First-principles data

Crystal & Symmetry & System & Functional & Remark & Result \\
\hline
AlP (space group F-43m) doped with Be to 1.5×10²¹ cm⁻³ (6.25% substitution of Al) & - & neutral dopants in a periodic supercell, undoped r2SCAN lattice parameters, without SOC & LAK on r2SCAN geometries & not checked against measurements & VBM energy of the doped crystal relative to the pristine VBM, after alignment at the host cores 0.166 eV; band-unfolding weight of the VBM state 98 %; projection of the VBM state onto Be 1.8 %; CBM energy of the doped crystal relative to the pristine CBM, after alignment at the host cores 0.147 eV; retained spectral weight at the conduction band minimum (CBM) 100 %; Be-projected weight of the conduction-band edge 1.7 % \\
gaseous ZnH(CF3) & - & name: hydrido(trifluoromethyl)zinc & binary-encounter-Bethe (BEB) theory on G0W0 levels//ωB97X-D3(BJ) & this method missed its lab check & peak electron-impact total ionization cross section (TICS) 8.45 Å² \\
C$_{2}$H$_{4}$ adsorbed on Ir(211) already carrying 4.4 CO adsorbates per square nanometre & - & surface cell area 1.82 nm² & rev-vdW-DF2 & this method missed its lab check on clean surfaces & adsorption energy ΔE$_{ads}$ (exothermic negative) -1.64 eV \\
orthorhombic SrBi$_{2}$Ta$_{2}$O$_{9}$ & Cmc2$_{1}$ & Cd$_{Ta}$ & DFT (r2SCAN) & - & d$_{NN}$(Cd–O) at q = +1 2.11 Å; Δr(Cd) from the lattice site, q = +1 0.06 Å; d$_{NN}$(Cd–O) at q = 0 2.14 Å; Δr(Cd) from the lattice site, q = 0 0.08 Å; d$_{NN}$(Cd–O) at q = -3 2.16 Å; Δr(Cd) from the lattice site, q = -3 0.16 Å \\
cyclo[C(CHCH$_{2}$)CH(O)CHCHCH]* → cyclo[C(CHCH)CH(O)CHCHCH]* + H* on Rh(100) & - & - & optB88-vdW//rev-vdW-DF2 & the same calculation in rev-vdW-DF2 missed its lab check & E$_{TS}$ − E$_{IS}$, with the adsorbed reactant as initial state 0.59 eV \\
clean Nb(110) surface after uptake of 13.0 F atoms/nm² & - & removal of one surface atom as Nb(g), 0.92 nm² surface cell & rev-vdW-DF2//r2SCAN+rVV10 & not checked against measurements; an upper bound & removal energy at the easiest site found, with any ligands taken from the surface 9.24 eV \\
oxygen vacancy with an added fluorine atom near the interface of monoclinic HfO$_{2}$(001) deposited on amorphous SiO$_{2}$ & - & at a depth of 0.2 Å in monoclinic HfO$_{2}$ from interface 1 & hybrid DFT (HSE06) & one site in one model; the defect moves or rebonds away from this site; its depth differs with its charge & total spin magnetic moment (q = -1) 0.00 Bohr magnetons; closest-neighbor bond length of the F atom, to Hf, charge state -1 2.093 Å; atomic charge of F in the intrinsic atomic orbital basis, charge state -1 -0.47 e \\
substitutional N on the O site in amorphous In-Ga-O (In:Ga = 1:5) & - & O site, originally CN = 3 with r(O–Ga) = 1.84, 1.85, 2.14 Å & HISS & a learned potential made the glass; not checked against measurements, and a related check on crystals missed; one site in one model & trap depth E$_{c}$ − E$_{t}$ (+/−) 1.29 eV; trap level E$_{t}$ − E$_{v}$ (+/−) 2.92 eV \\
free-standing (001) slab of monoclinic (P21/c) ZrO$_{2}$ with 6 cation layers & - & 2×1, bare, 2 Nd for Zr and 1 O vacancy per cell (54 Å²), dopants in the cation layer just beneath the outermost one & r2SCAN on r2SCAN+rVV10 geometries & not checked against measurements; includes a lasting rearrangement of the host & E$_{sol}$(Nd), hexagonal Nd$_{2}$O$_{3}$ consumed, monoclinic ZrO$_{2}$ released -0.231 eV per Nd; change in the vacuum level difference across the slab relative to the undoped slab (surface closer to the dopants minus surface farther away) -0.51 eV \\
a-InGaZnO (In:Ga:Zn = 2:1:2) & - & Zn atom (bonded to 4 O; 3.48 Å from the defect) at interstitial H (charge -1; as H on metal; nearest metals Zn at 1.6 Å, In at 1.9 Å, Ga at 3.4 Å, Zn at 3.5 Å and Zn at 3.5 Å) & DFT (r2SCAN) & not checked against measurements; a learned potential made the glass; usually not the lowest form at this charge; without the cell's charged background, about 0.2 eV higher per unit of positive charge; with the core hole its sign may differ & initial-state ΔBE(Zn 1s) vs. the Zn mean in the defect-free film 0.01 eV; initial-state Zn 1s core-level binding energy shift relative to the same atom in the defect-free structure 0.08 eV \\
the gas-phase dissociative electron attachment e⁻ + AsMe2(OiPr) → AsMe2⁻ + OiPr & - & - & PBE0-D3(BJ)//ωB97X-D3(BJ) & not checked against measurements & thermodynamic energy threshold E$_{thr}$ at 0 K 2.40 eV \\
amorphous In2O3 & - & O atom (bonded to 4 In; 3.87 Å from the defect) at interstitial H (charge +1; as a hydroxyl; nearest metals In at 2.4 Å, In at 2.7 Å, In at 2.7 Å, In at 2.8 Å and In at 2.8 Å) & HSE06 on r2SCAN geometries & such values missed their lab check; a learned potential made the glass & ¹⁷O quadrupole coupling C_Q (eQV_zz/h) 3.47 MHz \\
bare W(110) & - & band of the antisymmetric N-C stretch of CH3 bonded to N (mixed with the rock of CH3 bonded to N; the lower in wavenumber of 2 such; one mode per cell) at the reacting site after the step SiMe3(NMe2) → SiMe3* + NMe2*, 1.1 nm² cell & r2SCAN+rVV10 & the product may have lower forms & average length of the stretching bonds 1.473 Å; bond-parallel Cartesian force constant k$_{∥}$ between the two bonded atoms 17.1 eV/Å²; participation of the named motion in the band 49 % \\
Cu2O & Pn-3m & vacancy of O next to interstitial H, charge +1, atom: O with 4 Cu at 1.84 to 1.85 Å, 3.6 Å from the defect & HSE06 ΔSCF on r2SCAN geometries & such values missed their lab check; the H fills the vacancy & ΔBE(O 1s) vs. defect-free bulk 0.56 eV \\
ZnO & P6$_{3}$mc & wurtzite phase, under uniaxial tensile stress in the [2-1-13] direction & HSE06 on r2SCAN geometries & the same calculation in r2SCAN missed its lab check & estimated ideal tensile strength σ$_{ideal}$ at the r2SCAN peak-stress strain 22.8 GPa \\
a-InGaZnO (In:Ga:Zn = 4:2:3) & - & In atom (with a share of the trapped electrons; neighbours O at 2.05, 2.16, 2.20, 2.31 and 2.42 Å; nearest metal Zn at 2.98 Å; 2.14 Å from the defect) at an O vacancy with one H 3.4 Å away (charge -1; as H on metal; the missing O was bonded to 1 In, 1 Ga and 2 Zn; the metals nearest to the vacant site are In at 1.4 Å, In at 2.1 Å, In at 2.1 Å, Zn at 3.0 Å and Ga at 3.4 Å) & LAK ΔSCF on r2SCAN geometries & not checked against measurements; a learned potential made the glass; metals trap two of the electrons, and in HSE06 such forms are almost never as stable as charge +1; without the cell's charged background, about 0.2 eV higher per unit of positive charge & In 3d BE shift vs. mean In BE of the defect-free film -0.52 eV \\